DFT results

- YCu2BiO2Se2 (space group P4mm), La substituting for Y, 1 in 4: GGA-PBEsol calculated maximum bandgap in the neighbourhood of the Fermi energy 0.493 eV, calculated energy of the lowest unoccupied state relative to the highest occupied state 0.493 eV
- Lu₄Sc₂Zn₅Si (space group Cm): r²SCAN V/N 20 A^3/atom
- Ti4RuAlN2 (space group P-6m2), (11-20) surface, 4.4 Å film: r2SCAN+SOC (remark: doubtful: it includes the strain energy of another functional's geometry) surface energy 2.5 J/m²
- rock-salt ScN: GGA-PBEsol DOS near EF (about ±0.4 eV) 0.041 states/eV per atom
- HfMoGe(100) surface (space group Pnma), film thickness 10.4 Å: GGA-PBEsol surface energy 2.9 J/m²
- Co₆Ga₅Ge (space group Cmmm): HSE magnetization M 0.4 μB/atom
- YSc₂InN₄ (space group Imma): r²SCAN V/N 13 A^3/atom
- AlMgZnSbO₆ (space group R3): HSE calculated bandgap energy 4.5 eV
- Ir₃Rh(100) surface (space group I4/mmm), film thickness 5.7 Å: r²SCAN mean NN distance 2.641 Å, film thickness t from the outermost nuclear positions 3.691 Å, shortest interatomic distance 2.621 Å
- YSeO₃F (space group P2₁/c), gallium atom occupying a selenium lattice site, 1 in every 4 substituted: HSE calculated maximum bandgap in the neighbourhood of the Fermi energy 4.184 eV, calculated energy of the lowest unoccupied state relative to the highest occupied state 1.466 eV, net spin magnetisation per cell 1 μ_B, largest atomic spin magnetic moment 0.286 μ_B
- LiCdPSe₄(100) surface (space group I4̄), film thickness 12.4 Å: GGA-PBEsol electron affinity χ 4.0 eV
- Ti₃Pt₂Zn (space group Pmma): r²SCAN DOS near EF (about ±0.4 eV) 0.628 states/eV per atom, spin polarization near EF 8.46 %